Simulation summary

Q: What does r2SCAN give for interstitial N next to interstitial O in 4H-SiC [P63mc] (4H polytype, charge -1, Cs symmetry, local vibrational mode: the highest of 5, mainly a stretch of C-N)?
A: The harmonic wavenumber is 1271 cm⁻¹, the harmonic LVM frequency (defect nitrogen as ¹⁵N instead of ¹⁴N) is 1244 cm⁻¹ and the harmonic frequency with ¹³C replacing one ¹²C atom 1.42 Å from the defect's N is 1256 cm⁻¹.

Q: What does PBEsol give for anatase TiO2 with 2 Y for Ti and 2 interstitial Li in 8 formula units (lowest arrangement found, stress-free, space group P-1, the ideal anatase cell's axes a ≤ b) (remark: the same calculation in PBEsol on the r2SCAN+rVV10 structure missed its lab check; the anatase cell is partly reconstructed)?
A: The high-frequency dielectric constant along a is 5.81, the optical dielectric constant along the b axis is 5.42 and the ε^∞_cc is 5.22.

Q: What does HSE06 ΔSCF on r2SCAN+rVV10 geometries give for an O atom (in CH2O; bonded to C, and to Si of the surface) of reacted HCHO (turned into CH3O2 (with OH from the slab, on Si)) on α-cristobalite SiO<sub>2</sub>(101) surface with 4.9 single silanol groups per nm² (coverage 0.61 per nm²) (remark: its lab check passed, but had no case like this; other products may be lower)?
A: The E<sub>B</sub>(O 1s) (adsorbate-free surface E<sub>vac</sub> = 0, calibrated to one experimental line) is 538.09 eV and the O 1s CLS relative to the substrate component is 0.14 eV.

Task: estimate the PBEsol result for Pca2_1 ZrO<sub>2</sub>:(La,Ce) with 12.5% La and 6.25% Ce on the cation sublattice and 3.12% charge-compensating V_O on the O sublattice (stress-free, one quasi-random Zr26La4Ce2O62 cell) (remark: not checked against measurements; the polar phase is strongly distorted).
Answer: average ion-clamped dielectric constant ε<sub>∞</sub> 5.56

Q: What does rev-vdW-DF2 give for adsorbed cyclic CCCH<sub>2</sub>CHCHCCHCH on the IrAl(110) surface exposing both Al and Ir?
A: The adsorbate net charge from Bader charge analysis is -1.02 e, the ΔWF on adsorption, 1.02 nm² per adsorbate is -1.02 eV and the highest-frequency harmonic mode of the adsorbate is 3057 cm⁻¹.

Task: estimate the HISS result for Cd on Si's site in β-Si3N4 [P63/m] (net spin 1 μB at charge +1 and 2 μB at charge 0) (remark: the spin is unsure; a lower electronic state was found; one vibration describes it poorly; such values missed their lab check).
Answer: electron–phonon coupling strength (Huang–Rhys factor) in charge state +1, from the geometry of charge state 0 8.7, accepting-mode phonon energy ħΩ for charge state +1, along the +1/0 configuration coordinate 88 meV, electron–phonon coupling strength (Huang–Rhys factor) in charge state 0, from the geometry of charge state +1 110, accepting-mode phonon energy ħΩ for charge state 0, along the +1/0 configuration coordinate 38 meV and emission FWHM at 0 K for electron capture in charge state +1 0.83 eV

Task: estimate the LC-ωPBE-D3(BJ)/SMD//B3LYP-D4 with no outer waters result for the aqueous conversion of [YCl2(H2O)6]⁺ (dodecahedral, singlet) to [YCl2(H2O)5]⁺ (capped trigonal prismatic, singlet) (balanced by liquid water) (remark: not checked against measurements).
Answer: ΔG°(25 °C) 1.1 kJ mol⁻¹

Task: estimate the ωB97M-V//r2SCAN+rVV10 result for the etch step (*Si)2(*SiH)SiF + H2O(g) → (*Si)(*SiH)SiF(OH) + *SiH (H2O breaking the Si-Si back bond) on Si(100) 2×1 with both atoms of every dimer bearing one H (1.18 nm² cell) (remark: r2SCAN+rVV10 missed its lab check on barriers).
Answer: E(TS) − E(adsorbed state) 1.55 eV, energy of the transition state relative to the isolated reactants 1.18 eV, backward reaction barrier 1.66 eV and overall activation energy, taken as the largest climb from any state to a later one 1.55 eV

Q: What does ωB97M-V/SMD//B3LYP-D4 give for the aqueous cleavage of the Ga-As bond of Ga(OH)2(H2O)-AsH2 (a cluster model of GaAs) by water (3 further explicit waters, in pure water, hydrolysis) (remark: this method missed its lab check; rough, as its top isn't a saddle; the metal has fewer neighbors than in many solids, so may react far more easily than its film; the metal may hold too few waters; ωB97M-V's barriers on metals are below measured ones)?
A: The ΔG‡ at 25 °C (maximum rise in G from the reactants or any prior minimum) is 90.0 kJ mol⁻¹ and the log10 of the pseudo-first-order Eyring rate constant per bond in s⁻¹ at 25 °C in pure water is -3.0.

Task: estimate the optB88-vdW//r2SCAN+rVV10 result for the reaction HfCp(NMe2)3 → C11H22HfN3* + H* (by C-H scission; HfCp(NMe2)3 = (cyclopentadienyl)tris(dimethylamido)hafnium) at a full inhibitor layer of HCOOH (bound by HCOOH → CHO2* + ½ H2; 7.6 per nm²) on clean Ru(0001) (1.57 nm² cell) (remark: not checked against measurements; an unconfirmed saddle; the inhibitors move aside, over an unknown barrier).
Answer: apparent barrier (transition state vs. separated reactants) 0.05 eV, surface reaction barrier starting from the adsorbed state 1.27 eV and change in transition-state energy on inhibition, inhibited minus uninhibited, most favourable site on each surface 2.22 eV

Q: What does transition-state theory on optB88-vdW//r2SCAN+rVV10 give for bis(cyclopentadienyl)dimethylhafnium adsorbed on a full inhibitor layer of pyridine (bound by pyridine → C5H4N* + ½ H2; 4.7 per nm²) on clean W(110) (1.48 nm² cell, gas at 10 Pa) (remark: not checked against measurements; with estimated vibrations)?
A: The log10 of the fractional coverage of physisorbed or chemisorbed intact molecules in equilibrium with the gas at 250 °C, not counting reactions is -6.9.

Q: What does harmonic transition-state theory on optB88-vdW//rev-vdW-DF2 give for the reaction Ir(CH2CHCH2)2* + O* → Ir(CH2CHCH2)(CH2CHCH)* + OH* on Ir(211) (remark: the same calculation in rev-vdW-DF2 missed its lab check on barriers)?
A: The log10 of the site-normalized forward rate constant in s⁻¹ at unit coverages, 200 °C is -2.7, the log10 of the site-normalized forward rate constant in s⁻¹ at unit coverages, 300 °C is -0.1, the log10 of the site-normalized forward rate constant in s⁻¹ at unit coverages, 400 °C is 1.8 and the log10 of the reverse rate coefficient in s⁻¹ per surface site at 300 °C, for unit coverages of the reacting species is -0.1.

Q: What does PBEsol give for non-polar orthorhombic (Pbcn) HfO2 with Ba on 3.12% of the cation sites and compensating vacancies on 1.56% of the O sites (clamped to the polar phase's (001) plane at -1% biaxial strain, in its own lowest orientation, one quasi-random Hf31BaO63 cell) (remark: not checked against measurements)?
A: The smallest pseudocubic lattice constant is 4.970 angstrom, the intermediate edge length of the pseudocubic cell is 5.196 angstrom and the long-axis lattice parameter of the pseudocubic cell is 5.666 angstrom.

Task: estimate the r2SCAN with HSE06 band edges result for a Mg dopant on a Dy site (MgDy) in dysprosium(III) oxide (Dy<sub>2</sub>O<sub>3</sub>) [Ia-3] (on the 8a site with 6 O neighbours at a mean 2.28 Å, in the growth that favours it most, with chemical potentials relative to the elements of -4.85 eV for Mg and -7.83 eV for Dy) (remark: the guest's 4f shell is frozen; not checked against measurements).
Answer: formation energy in the +1 charge state with the Fermi level at the valence band maximum 1.78 eV, formation energy in the -1 charge state with the Fermi level at the valence band maximum 3.46 eV and formation energy for E<sub>F</sub> in the middle of the band gap 0.73 eV

Task: estimate the HSE06 on r2SCAN+rVV10 geometries result for an O vacancy at the 180° domain boundary on the (010) plane in polar Pca2₁ HfO<sub>2</sub> (with the tetragonal pattern kept and the polar layers in register, charge +2, defect at (0.25, 0.75, 0.25) of the non-polar parent's cell, 3-fold O site, one defect per 53 Å² of wall) (remark: not checked against measurements; the wall slides freely from some places; the wall is held partway through a step, so it depends on the defects' spacing; uncorrected for its images' field, which can attract the wall).
Answer: defect–domain-wall binding energy (positive = attractive) 0.516 eV

Q: What does rev-vdW-DF2 with HSE06 band edges give for a Mg dopant on a Zn site (MgZn) in zinc telluride (ZnTe) (with the pure elements as reservoirs) (remark: not checked against measurements)?
A: The formation energy for E<sub>F</sub> in the middle of the band gap is -0.70 eV and the q minimizing the formation energy E<sub>f</sub>(q) at E<sub>F</sub> = E<sub>g</sub>/2 above the VBM is 0.00 e.